Computed values

An N atom (bonded to 2 C and Si) of intact adsorbed SiMe2(NMe2)2 on bare InP(110) (coverage 0.68 per nm²) was studied in r2SCAN+rVV10, where its d_N-C equals 1.45 Å, its d_N-Si equals 1.70 Å and its height z (z = 0 at the top heavy atom of the adsorbate-free surface) equals 3.3 Å.

An N atom (in C4H13N2Si; bonded to 2 C and Si; one of 2 alike) of the adsorbed product of the step Ge-H* + SiH(NMe2)3 → Ge-SiH(NMe2)2* + HNMe2 on (2×1)-reconstructed Ge(100) surface with each dimer atom capped by one H (at a coverage of 0.78/nm²) was studied in r2SCAN+rVV10 (remark: the product may have lower forms), where its d_N-C equals 1.45 Å, its d_N-Si equals 1.72 Å and its height z (z = 0 at the top heavy atom of the adsorbate-free surface) equals 2.7 Å.